{"compound": "(2×2)-O/Ru(0001) (0.25 ML, hcp hollow)", "system": "Ru atom (in C14H17Ru; bonded to 10 C) of the adsorbed product of the step Ru(EtCp)2 → C14H17Ru* + H* (Ru(EtCp)2 dissociates at a C-H bond of an ethyl's CH3), adsorbed at an areal density of 0.99/nm²", "method": "r2SCAN+rVV10", "remark": "the product may have lower forms", "minimum bond distance r_min(Ru–C) [Å]": 2.16, "longest Ru-C bond distance [Å]": 2.22, "z coordinate relative to the highest non-hydrogen atom of the slab without adsorbate [Å]": 3.4}